DFT results

[PBE] In₄BiP₃ [I4mm] (remark: doubtful): electronic density of states near the Fermi level (within about 0.4 eV) = 0.319 states/eV per atom
[PBE] ordered InP₀.₄As₀.₆ (11-20) [R3m], 4.3 Å thick film: surface energy = 0.39 J m-2
[LDA] TiWCN [P3m1], (11-20) surface, 7.2 Å film: work function = 4.49 eV
[PBE] BeHg₂Zn₂Te₅ (11-20) [R3m], 4.4 Å thick film: E_vac − E_CBM = 3.57 eV
[r2SCAN+rVV10] Cs₃KAg₂SbBi [Pm] (remark: doubtful: it includes the strain energy of another functional's geometry): K₄Ag₂SbBi–Cs₄Ag₂SbBi mixing energy (Amm2 endmembers as reference) = 8.558 meV per atom
[revPBE] InGaAlAs₃ (11-20) [P3m1], 4.1 Å thick film: surface energy = 0.38 J m-2
[Buckingham (force field)] TiO2-II [Pbcn], (100) surface, 6.9 Å film: surface energy = 2.42 J m-2; vs lab value: TiO2 (rutile, P42/mnm): mean surface energy = 2.2 J/m² (surface enthalpy)
[PBEsol0] ordered HgSe₀.₅S₀.₅ [P-4m2] (remark: doubtful: it includes the strain energy of another functional's geometry): HgS–HgSe mixing energy (F-43m endmembers as reference) = 4.144 meV per atom
[PBEsol] cubic spinel CuRh₂O₄ (remark: doubtful): ΔHf = -0.76 eV per atom
[PBE+D3] LaSbO₄ (100) [Pbcn], 8.1 Å thick film: surface energy = 1.35 J m-2
[revPBE+D3(BJ)] ordered Sn₀.₇₅Ge₀.₂₅O₂ [Immm], Ga-for-Sn substitution (site 2 of 2), 1 out of 6: calculated largest spacing between adjacent energy levels near the Fermi level = 1.342 eV, calculated highest occupied to lowest unoccupied eigenvalue gap = 0.000 eV
[revPBE] Sb4Se3Te3 [C2/m], (010) surface, 8.3 Å film: calculated energy gap = 1.11 eV; vs lab value: bulk Sb2Se1.5Te1.5 (alloy): optical gap = 0.09 eV (optical properties)